According to mBEEF, ScHf$_2$N$_3$(11$\bar{2}$0) surface (space group P$\bar{3}$m1, No. 164) (film thickness 9.5 Å) has a work function of 3.15 eV. According to HSE06, the (110) surface of TaW (space group Fd-3m) (4.5 Å film) (remark: doubtful) has a work function of 4.69 eV. At the HSEsol level, FeCoPt(110) surface (space group I4mm, No. 107) (film thickness 3.8 Å) (remark: doubtful: the cells may be in different spin or electronic states, so their differences needn't come from the stated change) shows a work function of 4.67 eV. According to r2SCAN, MgYGe(001) surface (space group I4/mmm, No. 139) (film thickness 15.1 Å) has a work function of 2.95 eV. According to rVV10, TiSi(100) surface (space group Cmmm, No. 65) (film thickness 16.2 Å) has a work function of 4.06 eV. At the r2SCAN+D3(BJ)-ATM level, NbMo$_3$(110) surface (space group Fm$\bar{3}$m, No. 225) (film thickness 6.7 Å) shows a work function of 4.70 eV. At the PBEsol level, NbWSi$_2$C$_4$(11$\bar{2}$0) surface (space group P3m1, No. 156) (film thickness 6.3 Å) shows a work function of 4.30 eV. According to HSEsol, the (100) surface of Hf2CoGe2 (space group P4/mbm) (9.3 Å film) has a work function of 3.93 eV. According to PBEsol, the (110) surface of RhPt4 (space group I4/m) (8.7 Å film) has a work function of 5.39 eV. According to HSE06, Pt$_3$In$_8$Ga(111) surface (space group Pm$\bar{3}$m, No. 221) (film thickness 11.1 Å) has a work function of 4.07 eV. According to r2SCAN, Cs$_2$ZnSi(010) surface (space group Cmcm, No. 63) (film thickness 7.8 Å) has a work function of 1.49 eV. According to r2SCAN, TaNiGe(001) surface (space group Pnma, No. 62) (film thickness 10.7 Å) has a work function of 4.28 eV. At the r2SCAN level, a (100)-oriented film of Nb$_8$V$_2$Mo (around 8 Å in thickness, indices relative to the ordered structure's axes) shows a work function of 3.98 eV. According to GAM, a (110)-oriented film of TiMnRhGe (thickness t ≈ 13 Å) (remark: doubtful) has a work function of 4.13 eV. According to optB88-vdW, Ca$_3$ZnAl$_3$Ge$_2$(10$\bar{1}$0) surface (space group P$\bar{6}$2m, No. 189) (film thickness 18.1 Å) has a work function of 2.95 eV. At the PBEsol level, Au$_5$Cu$_3$(110) surface (space group P4/mmm, No. 123) (film thickness 10.0 Å) shows a work function of 5.01 eV.